Calculated properties

Sc₂In₂S (112̄0) surface (space group R3̄m), 5.2 Å thick film / r²SCAN+SOC / surface energy 0.9 J m-2
V₃Au₂ (space group I4/mmm) / DFT-PBEsol / electronic density of states near the Fermi level (within about 0.2 eV) 0.795 states/eV per atom / arithmetic mean of the Voigt and Reuss shear moduli 58.13 GPa / isotropic Young's modulus in the Voigt–Reuss–Hill (VRH) scheme 158.6 GPa / elastic stiffness constant C11 269.1 GPa / elastic stiffness constant C12 146.5 GPa / elastic stiffness constant C13 171.6 GPa